## wurtzite AlN in No. 186, Ru-on-Al substitution (RuAl), charge +2, spin 1/2, about Cs symmetry, nucleus: Ru with 4 N at 1.86 to 1.96 Å, part of the defect and with the most spin
DD-PBE0 on HSE06 geometries results
remark: not checked against measurements
quadrupole coupling eQVzz/h of ¹⁰¹Ru: 181 MHz